We ran HSE06 on r2SCAN+rVV10 geometries on an NbOI2-type monolayer of TaOFCl (F above, Cl below) (relaxed from a polar start) (remark: not checked against measurements; it has no polar well) and found that its calculated band gap is 1.6 eV. When Ca/Nb co-doped tetragonal HfO2 (P42/nmc) with 6.25% Ca and 12.5% Nb on the cation sites (fully relaxed Hf26Nb4Ca2O64 supercell, one special quasi-random structure) is calculated with DFT (PBEsol) (remark: not checked against measurements; the tetragonal cell is distorted, and is tetragonal only on average), the calculated band gap (counting any defect levels) is 3.1 eV. We ran r2SCAN+rVV10 on centrosymmetric orthorhombic (Pbcn) Hf0.5Zr0.5O2 with Ca dopants on 3.12% and Ta dopants on 6.25% of the metal sites (fully relaxed Zr15Hf14Ta2CaO64 supercell, one special quasi-random structure) (remark: not checked against measurements) and found that its calculated band gap (counting any defect levels) is 4.7 eV. When a 5-layer stack of InSe in AbbA BccB AbbA BccB CaaC stacking (site letters run upward through the stack, cations lowercase and anions uppercase) is calculated with rev-vdW-DF2 with spin-orbit coupling (remark: not checked against measurements), the calculated band gap is 0.5 eV. When La,V co-doped antipolar orthorhombic Pbca HfO2 with 3.12% La and 3.12% V on the cation sites (fully relaxed Hf30LaVO64 supercell, one special quasi-random structure) is calculated with HSE06 on r2SCAN+rVV10 geometries (remark: not checked against measurements), the calculated band gap (counting any defect levels) is 3.0 eV. When polar orthorhombic HfO2 (space group 29) with a cation-site Ce fraction of 12.5% (film constrained in plane to the (001) net of the polar phase, biaxially strained by +2%, own lowest-energy orientation, alloy modeled by one Hf28Ce4O64 SQS) is calculated with r2SCAN+rVV10 (remark: not checked against measurements), the calculated band gap (counting any defect levels) is 2.2 eV. When polar orthorhombic (Pca21) ZrO2 with Tm on 6.25% of the cation sites and compensating vacancies on 1.56% of the O sites (no applied stress, one quasirandom Zr30Tm2O63 supercell, lowest-energy route found for polarity inversion of 32 f.u., path unconstrained) is calculated with HSE06 on r2SCAN+rVV10 geometries (remark: 4f levels left out), the calculated band gap (at the transition state) is 5.3 eV. When wurtzite Al0.75Sc0.25N with Si on 6.25% of the cation sites and compensating vacancies on 2.08% of the cation sites ((0001) film at 0% biaxial strain, one quasi-random Al32Sc12Si3N48 cell, lowest unconstrained path found for polarization reversal in 48 formula units) is calculated with HSE06 on r2SCAN+rVV10 geometries, the calculated band gap (at the transition state) is 4.0 eV. We ran DFT (LDA) on 2L MoSSe (SeMoS–SMoSe, AbA BcB stacking) (under a normal load of 2 GPa, stacking sequence read from the bottom, uppercase = anion) (remark: not checked against measurements) and found that its calculated band gap is 0.6 eV. We ran HSE06 on r2SCAN+rVV10 geometries on polar orthorhombic (Pca21) Hf0.5Zr0.5O2 with Sr on 3.12% of the cation sites and compensating vacancies on 1.56% of the O sites ((001) film with ε_xx = ε_yy = +2% in the film plane, one Zr16Hf15SrO63 SQS supercell, homogeneous reversal via space group Pbcm, O atoms traversing the cation planes) and found that its calculated band gap (at the transition state) is 4.6 eV. We ran HSE06 on r2SCAN+rVV10 geometries on magnesium-doped Hf0.5Zr0.5O2, monoclinic P21/c polymorph, 6.25% cation-site substitution, 3.12% of O sites vacant as compensation (film constrained in plane to the (111) net of the polar phase, biaxially strained by -2%, own lowest-energy orientation, alloy modeled by one Hf15Zr15Mg2O62 SQS) (remark: not checked against measurements; the monoclinic phase is strongly distorted) and found that its calculated band gap (counting any defect levels) is 5.5 eV. We ran HSE06 on r2SCAN+rVV10 geometries on Li/Ta co-substituted wurtzite GaN with cation-site fractions of 16.7% Li and 16.7% Ta (zero stress, one Ga32Li8Ta8N48 SQS supercell, coherent switching path through the planar layered-hexagonal structure) and found that its calculated band gap (at the transition state) is 1.0 eV. We ran DFT (PBEsol) on antipolar orthorhombic (Pbca) Hf0.25Zr0.75O2 doped with 6.25 cat.% Sr, charge-compensated by oxygen vacancies on 3.12% of the O sites (fully relaxed Zr23Hf7Sr2O62 supercell, one special quasi-random structure) (remark: not checked against measurements) and found that its calculated band gap (counting any defect levels) is 3.7 eV. We ran HSE06 on r2SCAN+rVV10 geometries on an antiparallel bilayer of GaSe-type AlSe on SnS2 in AbC BaaB stacking (sites lettered from the bottom, anions in capitals, strained to a common lattice) (remark: not checked against measurements) and found that its calculated band gap is 1.3 eV. When perovskite CaTiO3 with 2 Bi for Ca and 1 Ca vacancy in 8 formula units (lowest arrangement found, stress-free, space group Pm) is calculated with DD-PBE0 on r2SCAN+rVV10 geometries (remark: not checked against measurements), the calculated band gap is 3.2 eV. We ran HSE06 on r2SCAN+rVV10 geometries on a bilayer of GaSe-type Ga2SSe (S-Ga-Ga-Se from the bottom) on HfS2 in AbC BaaB stacking (sites lettered from the bottom, anions in capitals, strained to a common lattice) (remark: not checked against measurements) and found that its calculated band gap is 1.7 eV.